Simulation summary

Calculations on the zinc–silicon complex (Zn_Al–Si_Al) in wurtzite AlN (charge 0, atom: Si with 4 N at 1.73 to 1.79 Å, part of the defect) with PBEsol ΔSCF on r2SCAN geometries (remark: such values missed their lab check; the frozen core may make Si's shifts 10 to 20% too large) yield a Si 2p XPS chemical shift vs. Si on the Al site (q = +1) of -0.62 eV.

Calculations on a Si atom (bonded to 4 O at 1.61 to 1.67 Å; 2.6 Å from the defect's centre; 0.2 Å into the amorphous HfO2 from the interface) at interstitial H (charge +1; 0.9 Å into the amorphous SiO2 from the interface) in a stack of amorphous HfO₂/amorphous SiO₂ heterostructure with PBEsol ΔSCF on HSE06 geometries (remark: atoms' shifts narrowly missed their lab check; one small model of the interface; the frozen core made Si's shifts 12% too large in test molecules) yield a Si 2p binding energy shift with respect to the same atom without the defect of 0.35 eV, a ΔE_B^initial(Si 2p) vs. the same atom without the defect of 0.37 eV and a Si 2p chemical shift due to final-state effects, relative to the same atom in the defect-free system of -0.02 eV.